Q: What does HSE06 give for ordered GeS0.25Te0.75 (space group Pm, No. 6) (+2% axial strain along [001] at fixed cross-section) (remark: doubtful: the step to a band edge, which was taken from another method's bands, may not hold here)?
A: The calculated E_g is 0.65 eV.

Q: What does AM05 give for Au2Th (space group P6/mmm, No. 191) (at 4.5 GPa)?
A: The density of states N(E) averaged over approximately E_F ± 0.2 eV is 0.583 states/eV per atom and the mean carrier speed at the Fermi energy is 5.125 10⁵ m/s.

Q: What does GGA-PBEsol give for cobalt digermanide (CoGe2) (space group Cmce, No. 64) (+1% axial strain along [010] at fixed cross-section)?
A: The average nearest-neighbor distance is 2.450 Å, the shortest Co nearest-neighbour distance is 2.445 Å and the longest Co bond length in the first coordination shell is 2.514 Å.

Q: What does GGA-PBE give for Ge2Ni3PtSi2 (space group Pm, No. 6)?
A: The lattice constant a is 5.423 Å, the b lattice parameter is 3.472 Å, the cell parameter along the c axis is 5.860 Å, the mass density is 8.618 g/cc, the average nearest-neighbor distance is 2.352 Å and the cell angle beta (conventional cell) is 90.40 deg.